DFT results

Q: What does DFT-r2SCAN give for the (130) surface plane of orthorhombic Nd$_{3}$WCr$_{2}$B$_{12}$ [Cmmm, orthorhombic]?
A: The workfunction is 4.0 eV.

Task: estimate the full matrix elements in PBEsol, on HSE06's bands result for CdZnTe2 [I-42d].
Answer: hole mobility calculated with full matrix elements 150 cm² V⁻¹ s⁻¹

Q: What does DFT-r2SCAN give for the (110) surface plane of tetragonal CuZn$_{2}$GaTe$_{4}$ [I$\bar{4}$2m, tetragonal]?
A: The surface energy γ is 0.3 J m⁻².

Task: estimate the Meep, on r²SCAN result for orthorhombic SrThOs$_{2}$Ir$_{2}$B$_{4}$ [F222, orthorhombic].
Answer: contrast of the reticle's dense line/space pattern 97.6 % and mask's best-focus shift between two pitches 5.6 nm

Q: What does DFT-r2SCAN give for rhombohedral Ni$_{4}$SiTe$_{2}$ [R$\bar{3}$m, rhombohedral]?
A: The volume per atom is 17 Å³/atom.

Task: estimate the DFT-r2SCAN result for monoclinic HfTa$_{7}$Ge$_{8}$As$_{7}$Se [Pm, monoclinic].
Answer: theoretical density 10.60 g/cm3, energy relative to the most stable decomposition products 55 meV atom⁻¹, cohesive energy (E$_{coh}$) 5.27 eV per atom and DOS at E$_{F}$ 0.23 per eV per atom

Task: estimate the DFT-r2SCAN result for the (331) surface plane of cubic TiNiZn$_{2}$ [F$\bar{4}$3m, cubic] (spin polarization neglected).
Answer: surface energy γ 1.9 J m⁻²

Task: estimate the DFT-PBEsol result for hexagonal Fe$_{3}$AlTe$_{2}$ [P6$_{3}$/mmc, hexagonal] (remark: the magnetic order is undecided).
Answer: net spin moment 0.9 μB/atom